Task: estimate the r2SCAN meta-GGA result for a silicon vacancy close to the interface between a SiO2 overlayer and 4H-SiC(11-20) (2.3 Å past interface 1 into 4H-SiC, position bonded to 4 carbon atoms) (remark: one site in one model; one charge is only metastable; the same calculation in HSE06 missed its lab check).
Answer: defect level (-2/-3) above EV of 4H-SiC 2.70 eV